DFT results

hexagonal CaTa<sub>4</sub>O<sub>11</sub>(10-12)/cubic GeTe(110) heterointerface | r²SCAN+rVV10 with HSE06 band edges | valence band offset (CaTa<sub>4</sub>O<sub>11</sub> relative to GeTe) -4.12 eV | conduction band offset (CaTa<sub>4</sub>O<sub>11</sub> relative to GeTe) 0.56 eV